1. orthorhombic Na3AgCu2O6 (#47): HSE calculated bandgap energy 1.93 eV
2. ScOF (P213): r²SCAN calculated bandgap energy 5.08 eV
3. triclinic TlCuCoWO6 (#2): r²SCAN+U calculated bandgap energy 1.41 eV
4. orthorhombic CsLi3Hg2S4 (#67): r²SCAN+rVV10 calculated bandgap energy 2.65 eV
5. Y2ZnMn2N4 (P3m1): r²SCAN+rVV10 calculated bandgap energy 0.27 eV
6. monoclinic BeWO4 (#14): r²SCAN calculated bandgap energy 5.16 eV
7. trigonal PrMn2As3O12 (#143): r²SCAN (remark: 4f levels left out) calculated bandgap energy 0.50 eV
8. SrRh2As2 (P3221): r²SCAN calculated bandgap energy 0.00 eV
9. cubic Cs2ScInF6 (#225): HSE calculated bandgap energy 5.03 eV
10. triclinic U3O7(OH)4 (#1): HSE calculated bandgap energy 4.19 eV
11. hexagonal KCrVF6 (#186): r²SCAN+U calculated bandgap energy 1.68 eV
12. orthorhombic ordered GeTe0.5Se0.5 (#26): r²SCAN+D4 calculated bandgap energy 0.86 eV
13. tetragonal zircon BiVO4 (#141): GGA-PBE calculated bandgap energy 2.69 eV
14. Sn2P2S6 (Pc): HSE calculated bandgap energy 2.58 eV
15. monoclinic YTi3N5 (#8): HSE calculated bandgap energy 2.33 eV
16. trigonal PbB2O3F2 (#157): HSE calculated bandgap energy 6.63 eV
17. stannite Cu2MgSnSe4: HSEsol calculated bandgap energy 1.04 eV
18. Cu4Mn7O16 (Pm): r²SCAN calculated bandgap energy 0.42 eV
19. cubic KBa3GeCl3 (#221): HSEsol calculated bandgap energy 0.00 eV
20. Li5Ni2NbO8 (P2): HSE calculated bandgap energy 2.67 eV
21. rhombohedral Ca2Pd6Cu11 (#166): r²SCAN calculated bandgap energy 0.00 eV
22. Sr3Sc2O5Br2 (I4/mmm): r²SCAN0 calculated bandgap energy 6.98 eV
23. monoclinic PbThCl8 (#8): r²SCAN+rVV10 calculated bandgap energy 2.85 eV
24. rhombohedral LiBiS2 (#166): HSE calculated bandgap energy 2.02 eV